DFT results

[r²SCAN+U] AgMnAuO4 in Imma: EFG asymmetry parameter η at the Mn site = 0.23